Q: What does DFT (PBEsol) give for the band of the O-H stretch of OH bonded to Si (one mode per cell) at the reacting site after the step H2O(g) → OH* + H* (at two bonded surface atoms (bare Si and bare Si)) on otherwise H-terminated Si(110) (1.3 nm² surface cell) (remark: not checked against measurements; the product may have lower forms; rough, from few k-points)?
A: The absolute IR intensity A per cell (E ∥ surface, both directions summed) is 590 km/mol.

Q: What does rev-vdW-DF2 give for the band of the bend of OH bonded to Hf and Si (the lower in wavenumber of 2 such; one mode per cell) at the reacting site before the step Hf-O-H* + AlMe3 → Hf-O-AlMe2* + CH4 (earlier: HfCl4 binds at O-H and loses Cl as HCl, then H2O replaces the grafted group's Cl with OH, releasing HCl (three times)) on alpha-cristobalite SiO2 (101) surface carrying 4.9 × 10¹⁴ single silanols/cm² (1.6 nm² surface cell) (remark: not checked against measurements; less sure, as it couples to atoms that were held)?
A: The surface-normal component of the infrared intensity per cell is 24 km/mol.

Q: What does DFT (PBEsol) give for the band of the Si-N stretch of NH2 bonded to Si (3 modes per cell) at the reacting site before the step N-H* + SiPh(OMe)3 → N-SiPh(OMe)2* + MeOH on β-Si3N4(0001) with 6.0 NH2/nm² and 6.0 NH/nm² (1.5 nm² surface cell) (remark: not checked against measurements)?
A: The surface-normal component of the infrared intensity per cell is 54 km/mol.